Pd2Ni2GeSi3 (Pm) by PBE → formation energy per atom -0.45 eV per atom
GaAl2N3 (P3m1), P3m1 ordering, 17% unlike pairs by LDA (remark: doubtful: it includes the strain energy of another functional's geometry) → formation energy per atom -1.45 eV per atom
Tl3SbTe3 (R3m) by WC → formation energy per atom -0.15 eV per atom
In5AlP2Sb4 (P3m1) by r2SCAN+rVV10 (remark: doubtful: it includes the strain energy of another functional's geometry) → formation energy per atom -0.20 eV per atom
HfZrGe2O8 (I-4) by SevenNet-0+D3(BJ) (machine-learned potential) → formation energy per atom -2.68 eV per atom
In2Au2O3S3 (C2) by RPBE (remark: doubtful: it includes the strain energy of another functional's geometry) → formation energy per atom -0.35 eV per atom
vanadium disulfide (VS2) (Pnnm) by PBEsol → formation energy per atom -0.89 eV per atom
Na2NbPO6 (R32) by PBE → formation energy per atom -1.93 eV per atom